At the PBEsol level, Ti2CO (I41/amd) shows a density of electronic states g(E) within roughly 0.2 eV on either side of the Fermi level of 0.379 states/eV per atom, a VRH shear modulus G of 167.8 GPa, a VRH Young's modulus of 409.6 GPa, a C$_{11}$ of 572.0 GPa, a C$_{12}$ of 114.0 GPa and a C$_{13}$ of 104.7 GPa.
At the PBEsol level, a (110)-oriented YCrO$_{4}$ surface (I4$_{1}$/amd) (t$_{film}$ = 7.5 Å) shows a density of electronic states g(E) within roughly 0.2 eV on either side of the Fermi level of 0.576 states/eV per atom, a spin polarization P close to the Fermi level of 99.11 % and a largest on-site spin moment of 1.502 μ_B.
At the HSE06 level, a film with its surfaces parallel to the (010) planes of MgSc$_{3}$Zn (thickness ≈ 10 Å, indexed as {001} in the underlying tetragonal cell, Y substituted for the outermost Sc) shows a density of electronic states g(E) within roughly 0.2 eV on either side of the Fermi level of 0.617 states/eV per atom.
According to r2SCAN, La$_{3}$NiSn (P6$_{3}$/mmc) (remark: doubtful: the k-mesh, or the interpolation on it, may be too coarse) has a density of electronic states g(E) within roughly 0.2 eV on either side of the Fermi level of 1.015 states/eV per atom.
At the PBEsol level, a (100)-oriented La$_{2}$Cu$_{2}$Ga surface (Immm) (t$_{film}$ = 6.4 Å) shows a density of electronic states g(E) within roughly 0.2 eV on either side of the Fermi level of 0.867 states/eV per atom.
At the vdW-DF3-opt1 level, a (110)-oriented Sc$_{5}$Si$_{2}$Te$_{2}$ surface (Cmce) (t$_{film}$ = 12.9 Å) shows a density of electronic states g(E) within roughly 0.2 eV on either side of the Fermi level of 1.063 states/eV per atom.
According to LDA, a (010)-oriented ordered InP$_{0.4}$Sb$_{0.6}$ surface (Immm) (t$_{film}$ = 5.8 Å) has a density of electronic states g(E) within roughly 0.2 eV on either side of the Fermi level of 0.656 states/eV per atom.
At the LDA level, the (100) surface of YNbSi (I4/mmm) (7.9 Å film) shows a density of electronic states g(E) within roughly 0.2 eV on either side of the Fermi level of 1.196 states/eV per atom.